- AgCo₂F₆ in No. 2: r2SCAN+U gap slope with pressure 16.1 meV/GPa, calculated gap slope with log volume -1.12 eV, calculated least direct gap slope with log volume -1.73 eV, log moment slope with log volume 0.04, hydrostatic bulk modulus 69.6 GPa